Ru(PF<sub>2</sub>)(PF<sub>3</sub>)(ads) on Ru(0001) by rev-vdW-DF2 (remark: this method missed its lab check) → energy of formation from Ru(s), HF(g), PH<sub>3</sub>(g) and H<sub>2</sub>(g) -4.63 eV
interstitial F in amorphous InGaZnO4, at a site where it rests at charge -1 as a fluoride ion, with F bonded to Zn at 2.07 Å, Zn at 2.10 Å, Zn at 2.11 Å, Fermi level at the conduction band minimum, against ½F2 by DD-PBE0 (remark: a learned potential made the glass; not checked against measurements; one site in one model; includes a lasting rearrangement of the glass) → E<sub>f</sub> (q = -1) -3.61 eV
F on O's site in amorphous Ga-Zn oxide (Ga:Zn = 5:1), at an O site originally bonded to Ga at 1.82 Å, Ga at 1.84 Å, Ga at 1.95 Å, Fermi level at the conduction band minimum, against ½F2 and ½O2 by DFT-r2SCAN (remark: a learned potential made the glass; not checked against measurements; one site in one model; may include the glass's own relaxation; the ion has left its site, so it's more like an interstitial near a neutral vacancy) → E<sub>f</sub> (q = -1) 0.47 eV
atomic H adsorbed on Al/Ni-terminated NiAl(110) precovered with 12.8 Al per nm², 0.94 nm² cell by rev-vdW-DF2 (remark: this method missed its lab check on clean surfaces) → H<sub>2</sub>(g)-referenced formation energy -0.09 eV, shift in adsorption energy vs. the clean surface (positive if weaker) 0.22 eV
MoH<sub>2</sub>(ads) on Mo(111) by RPBE//rev-vdW-DF2 (remark: the same calculation in rev-vdW-DF2 missed its lab check) → formation energy with respect to solid Mo and gas-phase H<sub>2</sub> -0.96 eV
CH<sub>3</sub>C(CH)NC adsorbate on the Co/Si-terminated CoSi(100) facet by r2SCAN+rVV10//rev-vdW-DF2 (remark: the same calculation in rev-vdW-DF2 missed its lab check; the slab's lower magnetic state isn't used) → ΔE<sub>form</sub> with CH<sub>4</sub>, NH<sub>3</sub> and H<sub>2</sub> gases as the energy reference 5.26 eV
molecule of O<sub>2</sub> occupying an interstice in an amorphous oxide of In and Zn in the atomic ratio 1:1, at a site beside a void where it rests at charge -1 as a superoxide ion, with O bonded to Zn at 1.99 Å, Zn at 2.09 Å, and O bonded to Zn at 2.32 Å, In at 2.41 Å, Fermi level at the conduction band minimum, against O2 gas by DFT-r2SCAN (remark: a learned potential made the glass; not checked against measurements, and a related check on crystals missed; without dispersion; one site in one model) → E<sub>f</sub> (q = -1) 0.94 eV
atomic Si adsorbed on Si-terminated tetragonal MoSi2(112) precovered with 14.5 O per nm², 1.24 nm² cell by rev-vdW-DF2 (remark: this method missed its lab check on clean surfaces; the surface itself rearranges; the layer rearranges into a higher form than its reference, and a lower one may exist; the layer has a lower arrangement that the search missed; may include a further rebuilding of the surface) → E<sub>form</sub> using SiH<sub>4</sub> gas and H<sub>2</sub> gas as references 1.84 eV, shift in adsorption energy vs. the clean surface (positive if weaker) 2.02 eV
peroxide O-O bond arising from self-trapping of holes (net charge +2) in amorphous In-Ga-Zn-O with [In]:[Ga]:[Zn] = 4:1:1, on atoms within a few Å of an O site at the top of the valence band, originally bonded to In at 2.05 Å, In at 2.11 Å, In at 2.15 Å, Fermi level at the conduction band minimum, against the perfect film by HISS (remark: a learned potential made the glass; not checked against measurements, and a related check on crystals missed; one site in one model) → E<sub>f</sub> (q = +2) 3.62 eV
CH<sub>3</sub>NC(CH<sub>3</sub>)NCH(ads) on Cu(111) by rev-vdW-DF2 (remark: this method missed its lab check) → ΔE<sub>form</sub> with CH<sub>4</sub>, NH<sub>3</sub> and H<sub>2</sub> gases as the energy reference 5.35 eV
interstitial O near the interface of amorphous Al2O3 on amorphous InGaZnO4, 2.3 Å into the amorphous InGaZnO4 from interface 1, bonded to 2 O at charge +2, bonded to 2 Ga + 1 Zn at charge -2, Fermi level at the VBM of amorphous InGaZnO4, against O2 molecules by HISS (remark: one site in one model; includes a wider rearrangement of the stack; not checked against measurements) → E<sub>f</sub> (q = +2) -2.13 eV
F_O defect in a-In-Zn-O (In/Zn = 5/1), mean over 3 sites with 2 In + 1 Zn around the defect's anion, Fermi level at the conduction band minimum, against ½F2 and ½O2 by DFT-HSE06 (remark: a learned potential made the glass; not checked against measurements; some sites trap no further electrons) → E<sub>f</sub> (q = +1) -1.86 eV
O at an interstitial site in amorphous In-Ga oxide (In:Ga = 1:5 at. ratio), at a site where it rests at charge 0 as a peroxide ion, with O bonded to Ga at 1.95 Å, Ga at 1.98 Å, and O bonded to Ga at 1.92 Å, In at 2.58 Å, Fermi level at the conduction band minimum, against ½O2 by HISS (remark: a learned potential made the glass; not checked against measurements, and a related check on crystals missed; a single hole may be bound too weakly; one site in one model) → E<sub>f</sub> (q = -1) -0.70 eV
interstitial Cl in amorphous In-Ga-Zn oxide (In:Ga:Zn = 2:3:1), at a site where it rests at charge -1 as a chloride ion, with Cl bonded to In at 2.48 Å, In at 2.70 Å, In at 2.76 Å, Fermi level at the conduction band minimum, against ½Cl2 by DD-PBE0 (remark: a learned potential made the glass; not checked against measurements; one site in one model) → E<sub>f</sub> (q = -1) -1.12 eV
CH adsorbed on Ir(111) precovered with 3.9 C per nm², 1.03 nm² cell by r2SCAN+rVV10//rev-vdW-DF2 (remark: the same calculation in rev-vdW-DF2 missed its lab check on clean surfaces; the search may have missed a lower arrangement of the layer) → E<sub>form</sub> using CH<sub>4</sub> gas and H<sub>2</sub> gas as references 0.93 eV, shift in adsorption energy vs. the clean surface (positive if weaker) 0.52 eV
O-site N dopant in amorphous InGaZnO (In/Ga/Zn = 1/4/1), at an O site originally bonded to Zn at 1.96 Å, Zn at 1.98 Å, Ga at 2.02 Å, In at 2.17 Å, Fermi level at the conduction band minimum, against ½N2 and ½O2 by DD-PBE0 (remark: a learned potential made the glass; not checked against measurements, and a related check on crystals missed; a single hole may be bound too weakly; one site in one model) → E<sub>f</sub> (q = 0) 4.95 eV
BO on Al-terminated γ-TiAl(110) by rev-vdW-DF2 (remark: this method missed its lab check) → ΔE<sub>form</sub> with BH<sub>3</sub>, H<sub>2</sub>O and H<sub>2</sub> gases as the energy reference -2.19 eV
MeCp adsorbed on Si-terminated ZrSi2(021) (axes c < a < b) by rev-vdW-DF2 (remark: this method missed its lab check) → E<sub>form</sub> using CH<sub>4</sub> gas and H<sub>2</sub> gas as references 5.39 eV
TiBr2 adsorbed on Si-terminated TiSi(210) (axes b < c < a) by rev-vdW-DF2 (remark: this method missed its lab check) → formation energy relative to Ti(s), HBr(g) and H<sub>2</sub>(g) -4.09 eV
Ti(NH)F<sub>3</sub> adsorbate on the N/Ti-terminated TiN(100) facet by RPBE//rev-vdW-DF2 (remark: the same calculation in rev-vdW-DF2 missed its lab check) → energy of formation from Ti(s), HF(g), NH<sub>3</sub>(g) and H<sub>2</sub>(g) -5.84 eV
Cp adsorbed on Si-terminated CoSi2(111) precovered with 2.0 Co(Cp) per nm², 1.49 nm² cell by optB88-vdW//rev-vdW-DF2 (remark: the same calculation in rev-vdW-DF2 missed its lab check on clean surfaces) → E<sub>form</sub> using CH<sub>4</sub> gas and H<sub>2</sub> gas as references 5.57 eV
Rh(cyclo[C(CH2)CHCHCHCH])(chd) adsorbed on Rh(111), chd: 1,3-cyclohexadiene by r2SCAN+rVV10//rev-vdW-DF2 (remark: the same calculation in rev-vdW-DF2 missed its lab check; the slab's lower magnetic state isn't used) → formation energy relative to Rh(s), CH<sub>4</sub>(g) and H<sub>2</sub>(g) 11.04 eV
cyclo[CH2CH2CHCHCH] adsorbed on Al-terminated Al3Ti(110) by r2SCAN+rVV10//rev-vdW-DF2 (remark: the same calculation in rev-vdW-DF2 missed its lab check) → E<sub>form</sub> using CH<sub>4</sub> gas and H<sub>2</sub> gas as references 5.32 eV
O-site Cl dopant in amorphous InGaZnO (In/Ga/Zn = 2/2/1), at an O site originally bonded to Ga at 1.93 Å, In at 2.09 Å, Zn at 2.15 Å, In at 2.15 Å, Fermi level at the conduction band minimum, against ½Cl2 and ½O2 by DD-PBE0 (remark: a learned potential made the glass; not checked against measurements; one site in one model) → E<sub>f</sub> (q = +1) 3.02 eV